DFT results

TaW7 [C2/m, No. 12], ε_biax = -2.25% in the (001) plane
functional: EAM (force field)
energy relative to the unstrained cell: 27.94 meV/atom
mean in-plane stress, positive in tension: -12.63 GPa

PtNiAl2 [P4/mmm, No. 123], under +1.12% shear between [010] and [001]
functional: CHGNet 0.3.0 (machine-learned potential)
energy relative to the unstrained cell: 0.276 meV/atom
shear stress: 0.582 GPa

HfSi2O6 [C222], +1.8% shear strain between [100] and [010]
functional: DFT-PBE
energy relative to the unstrained cell: 0.466 meV/atom
shear stress: 0.487 GPa

TiTaN [Cmmm, No. 65], under +5.4% shear between [100] and [001]
functional: MACE-MPA-0 (machine-learned potential)
energy relative to the unstrained cell: 14.35 meV/atom
shear stress: 6.536 GPa

Sc5In2N7 [I4/mmm, No. 139], ε_biax = +2% in the (110) plane
functional: MACE-MPA-0 (machine-learned potential)
energy relative to the unstrained cell: 10.02 meV/atom
mean in-plane stress, positive in tension: 6.402 GPa

HfSn2GeO8 [Cmm2, No. 35], under uniaxial strain of +3% in the [100] direction, other dimensions fixed
functional: MACE-MPA-0 (machine-learned potential)
energy relative to the unstrained cell: 11.35 meV/atom
uniaxial stress, positive in tension: 9.816 GPa

ordered BaZr0.5Ti0.5O3 [P4/mmm, No. 123], under uniaxial strain of +3% in the [110] direction, other dimensions fixed
functional: DFT-PBEsol
energy relative to the unstrained cell: 10.62 meV/atom
uniaxial stress, positive in tension: 8.249 GPa

ZrSe3, 2D sheet, biaxial in-plane strain ε = -0.8%
functional: optB86b-vdW
energy relative to the unstrained cell: 1.295 meV/atom
mean in-plane stress, positive in tension: -0.969 N/m

ε-FeSi, ε_biax = -0.5% in the (111) plane
functional: DFT-PBE
energy relative to the unstrained cell: 0.878 meV/atom
mean in-plane stress, positive in tension: -2.439 GPa

CuFe [P-6m2], -2% biaxial strain in the (10-10) plane
functional: EAM (force field)
energy relative to the unstrained cell: 5.560 meV/atom
mean in-plane stress, positive in tension: -3.839 GPa

ordered Ge0.5Si0.5O2 [C2221, No. 20], ε_biax = +1% in the (001) plane
functional: revPBE+D3
energy relative to the unstrained cell: 0.571 meV/atom
mean in-plane stress, positive in tension: 0.702 GPa

SrAl2ZrO6 [Imm2], +0.8% biaxial strain in the (001) plane
functional: DFT-PBE
energy relative to the unstrained cell: 1.076 meV/atom
mean in-plane stress, positive in tension: 2.305 GPa